First-principles data

NNbO₂Sr [I4cm], +0.5% uniaxial strain parallel to [110] | DFT (PBEsol) | minimum optical phonon frequency ω_min at the Γ point (imaginary modes negative) 89.45 cm-1
AsGaIn₂Sb₂ [P-4m2] | r2SCAN meta-GGA | minimum optical phonon frequency ω_min at the Γ point (imaginary modes negative) 34.56 cm-1
CuGeY₂ [Amm2] | PET-OMAD-S (machine-learned potential) | minimum optical phonon frequency ω_min at the Γ point (imaginary modes negative) 113.4 cm-1
β-cristobalite SiO2 [I-42d], +1.5% shear strain between [110] and [001] | non-SCC DFTB (tight binding) | minimum optical phonon frequency ω_min at the Γ point (imaginary modes negative) 134.2 cm-1
AsF₅K₂ [I4mm] | DFT (PBEsol) | minimum optical phonon frequency ω_min at the Γ point (imaginary modes negative) 54.16 cm-1 | average ε∞ 2.194 | orientationally averaged refractive index in the long-wavelength limit 1.481 | birefringence Δn (ne − no) -0.060
CdPbSTe [R3m] | PET-OMAD-S (machine-learned potential) | minimum optical phonon frequency ω_min at the Γ point (imaginary modes negative) 36.61 cm-1
Se₃SnTeZr [P3m1] | rVV10 | minimum optical phonon frequency ω_min at the Γ point (imaginary modes negative) 18.75 cm-1
L12 AgPd₃ | HSE06 hybrid DFT | minimum optical phonon frequency ω_min at the Γ point (imaginary modes negative) 139.6 cm-1
eta-Ti3N2 [R-3m] | GFN1-xTB (tight binding) | minimum optical phonon frequency ω_min at the Γ point (imaginary modes negative) 144.6 cm-1
CdMgSe₂ [P4/mmm] | DFT (PBEsol) | minimum optical phonon frequency ω_min at the Γ point (imaginary modes negative) 49.07 cm-1
S₅Se₃W₄ [P3m1], external pressure of 0.5 GPa | GFN1-xTB (tight binding) (remark: doubtful: it relaxed to a cell whose proportions differ from the given one's by over 8%) | minimum optical phonon frequency ω_min at the Γ point (imaginary modes negative) 17.29 cm-1
Pb₈SSe₃Te₄ [R-3m] | PET-MAD-S 1.6 (machine-learned potential) | minimum optical phonon frequency ω_min at the Γ point (imaginary modes negative) -31.78 cm-1
Cd₃Hg₂S₅ [R3m] | r2SCAN meta-GGA | minimum optical phonon frequency ω_min at the Γ point (imaginary modes negative) 19.87 cm-1
tungstic oxide [Im-3] | PET-OMAD-S (machine-learned potential) | minimum optical phonon frequency ω_min at the Γ point (imaginary modes negative) -181.7 cm-1
Ga5P3As2 [I-4m2] | r2SCAN meta-GGA | minimum optical phonon frequency ω_min at the Γ point (imaginary modes negative) 68.69 cm-1 | κl,avg (300 K) 37.74 W m⁻¹ K⁻¹ | lattice thermal conductivity perpendicular to the c axis at 300 K 43.08 W m⁻¹ K⁻¹ | average lattice thermal conductivity of the isotopically pure crystal at 300 K 38.81 W m⁻¹ K⁻¹
Cd₂Li₂PSb [R3m] | DFT (PBEsol) | minimum optical phonon frequency ω_min at the Γ point (imaginary modes negative) 47.48 cm-1